Calculated properties

When C2H6Cd (space group No. 14) (at a pressure of 6 GPa) is calculated with SCAN0, the calculated band-gap energy is 5.74 eV.

We ran HSEsol on Ta2Ru7Co (space group No. 156) and found that its average DOS within approximately ±0.2 eV of the Fermi level is 0.602 states/eV per atom, its spin polarization P close to the Fermi level is -4.22 % and its largest local magnetic moment (spin contribution) is 2.129 μ_B.

We ran DFT-HSE06 on Mg2Pb2S2TeSe (space group No. 6) and found that its strong-absorption onset (α = 10 μm⁻¹) is 2.702 eV, its reflectivity at 589 nm is 22.78 %, its refractive index n (λ = 589 nm) is 2.826, its refractive index n (λ = 193 nm) is 1.766 and its k (193 nm) is 1.632.

We ran DFT-r2SCAN on Pb4Hg3S6Se (space group R3m) (on the lattice of Cd4Hg3S6Se) (remark: doubtful: the gap is so narrow that the bands may be inverted) and found that its hole effective mass (harmonic mean over directions) is 1.239 m0.

When scheelite lutetium niobate ((001) in-plane biaxial strain of +1.6%) is calculated with DFT-PBEsol, the effective mass of electrons is 2.03 m0.

When SrMnCdP (space group P4/nmm) is calculated with DFT-PBEsol (remark: without LO-TO splitting), the maximum zone-center phonon frequency (no LO-TO splitting) is 361 cm-1.

When A15 trivanadium silicide ([110]–[001] shear strain: +1.5%) is calculated with DFT-r2SCAN, the average DOS within approximately ±0.2 eV of the Fermi level is 1.422 states/eV per atom, the strain energy is 0.445 meV atom⁻¹ and the shear stress is 0.921 GPa.

When Mn4Pt2CuAg (space group No. 21) ((001) in-plane biaxial strain of +2%) is calculated with HISS, the average DOS within approximately ±0.2 eV of the Fermi level is 0.278 states/eV per atom, the spin polarization P close to the Fermi level is -2.27 % and the largest local magnetic moment (spin contribution) is 4.443 μ_B.

When VCr7 (space group No. 123) is calculated with DFT-HSE06, the calculated band-gap energy is 0.00 eV.

We ran SevenNet-l3i5 (machine-learned potential) on Ti2Ag2ZnF14 (space group No. 12) and found that its isotropic shear modulus μ (Hill approximation) is 26.20 GPa, its Young's modulus (Voigt–Reuss–Hill average) is 70.31 GPa, its Poisson's ratio νH in the Hill approximation is 0.342, its polycrystalline longitudinal elastic wave velocity vl is 5.208 km s⁻¹, its transverse wave speed cT in a polycrystalline solid is 2.554 km s⁻¹ and its Debye temperature ΘD from the average sound velocity is 354.4 K.

We ran PET-OMat-S (machine-learned potential) on TaMoCo3Ni3 (space group No. 38) and found that its bulk modulus B is 228 GPa.

When NbCr4Al3 (space group No. 123) is calculated with MACE-MPA-0 (machine-learned potential), the isotropic shear modulus μ (Hill approximation) is 76.27 GPa, the Young's modulus (Voigt–Reuss–Hill average) is 191.3 GPa, the single-crystal elastic constant C11 is 229.7 GPa, the single-crystal elastic constant C12 is 102.1 GPa, the single-crystal elastic constant C13 is 81.92 GPa and the single-crystal elastic constant C33 is 187.3 GPa.